First-principles data

rev-vdW-DF2 gives the reaction Ru(cymene)(tmm)(g) + 2 (CH3)3CNH2(g) → Ru(s) + 10 C2H4(g) + 2 HCN(g) (cymene: p-cymene, tmm: trimethylenemethane) (remark: this method missed its lab check, putting depositions too far uphill) an electronic reaction energy of 10.39 eV, a reaction free energy with each gas at 1 bar (200 °C) of 2.35 eV, a reaction free energy with each gas at 1 bar (300 °C) of 0.86 eV and a reaction free energy with each gas at 1 bar (400 °C) of -0.61 eV.
r2SCAN+rVV10//rev-vdW-DF2 gives the reaction MoO2(acac)2(g) + 2 Si2H6(g) → Mo(s) + 2 CH3CCC(CH3)O(g) + 4 SiO(g) + 7 H2(g) (acac: acetylacetonate) (remark: this method missed its lab check, putting depositions too far uphill) an electronic reaction energy of 11.60 eV, a reaction free energy with each gas at 1 bar (200 °C) of 4.06 eV, a reaction free energy with each gas at 1 bar (300 °C) of 2.65 eV and a reaction free energy with each gas at 1 bar (400 °C) of 1.24 eV.
RPBE//rev-vdW-DF2 predicts that the reaction Rh(acac)3(g) + 9/2 N2H4(g) → Rh(s) + 9 HCN(g) + 6 CO(g) + 15 H2(g) (acac: acetylacetonate) (remark: this method missed its lab check, putting depositions too far uphill) has an electronic reaction energy of 16.41 eV, a reaction free energy with each gas at 1 bar (200 °C) of -4.52 eV, a reaction free energy with each gas at 1 bar (300 °C) of -7.99 eV and a reaction free energy with each gas at 1 bar (400 °C) of -11.49 eV.
rev-vdW-DF2 gives the reaction Ir(CH2CHCHCH2)Cp(g) → Ir(s) + 9/2 C2H2(g) + H2(g) (remark: this method missed its lab check, putting depositions too far uphill) an electronic reaction energy of 8.86 eV, a reaction free energy with each gas at 1 bar (200 °C) of 4.81 eV, a reaction free energy with each gas at 1 bar (300 °C) of 4.08 eV and a reaction free energy with each gas at 1 bar (400 °C) of 3.35 eV.